First-principles data

Q: What does DFT (PBEsol) give for copper [Fm3̄m, no. 225] (+2% uniaxial strain along [111])?
A: The cell length a is 3.575 Å, the density ρ is 9.242 g/cm3, the avg. NN distance r_NN is 2.507 Å, the distance from copper to the closest atom in its first coordination shell is 2.507 Å, the longest Cu–neighbour distance in the first coordination sphere is 2.549 Å and the ⟨ε_⊥⟩ is -0.475 %.
In the lab, unstrained Cu (Fm-3m) shows a = 3.62 Å (293 K). In the lab, unstrained Cu (cubic, Fm-3m) shows a density of 8.96 g/cm³ (298 K).

Q: What does PBE+D3(BJ) give for SnTiS₄ [P3m1, no. 156] (at 1 GPa)?
A: The cell length a is 3.515 Å, the lattice constant c is 11.24 Å, the density ρ is 4.069 g/cm3, the avg. NN distance r_NN is 2.490 Å, the distance from titanium to the closest atom in its first coordination shell is 2.440 Å and the longest Ti–neighbour distance in the first coordination sphere is 2.446 Å.

Task: estimate the DFT (PBEsol) result for Hg [P63/mmc] (remark: doubtful).
Answer: cell length a 3.244 Å

Q: What does DFT (PBEsol) give for ThCo2Sn2 [P4/nmm] (no spin)?
A: The cell length a is 4.353 Å, the lattice constant c is 10.01 Å, the density ρ is 10.28 g/cm3 and the avg. NN distance r_NN is 2.634 Å.

Q: What does DFT (r2SCAN) give for Ge₂SeTe [Cm, no. 8] (+1.5% uniaxial strain along [010])?
A: The cell length a is 13.52 Å, the cell parameter along the b axis is 4.121 Å, the lattice constant c is 11.97 Å, the density ρ is 5.594 g/cm3, the avg. NN distance r_NN is 2.664 Å and the distance from tellurium to the closest atom in its first coordination shell is 2.781 Å.

Task: estimate the rVV10 result for InAlAs₂ [P3̄m1, no. 164] (at 3 GPa).
Answer: cell length a 3.952 Å, lattice constant c 14.61 Å, density ρ 4.901 g/cm3, avg. NN distance r_NN 2.583 Å, distance from aluminum to the closest atom in its first coordination shell 2.406 Å and longest Al–neighbour distance in the first coordination sphere 2.406 Å

Task: estimate the r²SCAN+D3(BJ) result for HfSSe [P3m1].
Answer: cell length a 3.681 Å, lattice constant c 6.038 Å, density ρ 6.786 g/cm3 and avg. NN distance r_NN 2.577 Å

Task: estimate the DFT-LDA result for SnSi₄C₃Ge₂ [R3m, no. 160] (at 6 GPa).
Answer: cell length a 3.393 Å, lattice constant c 43.19 Å, density ρ 4.771 g/cm3, avg. NN distance r_NN 1.993 Å, distance from silicon to the closest atom in its first coordination shell 1.842 Å and longest Si–neighbour distance in the first coordination sphere 2.285 Å